crystal & space group & case & functional & remark & result & measured \\
\hline
Mg₂CdHg₃O₆ & R3, rhombohedral & - & MACE-MPA-0 (machine-learned potential) & - & cell volume per atom 16 Å^3/atom & - \\
gamma-InSe & R3m, rhombohedral & under biaxial strain of +1% in the (0001) plane & PBE+D3(BJ) & doubtful: the gap is so narrow that the bands may be crossed or inverted & computed bandgap 0.1 eV & unstrained InSe (γ, R3m): band gap 1.25 eV (single crystal, 298 K, PL peak energy, exfoliated multilayer flake about 20 nm thick, photoluminescence) \\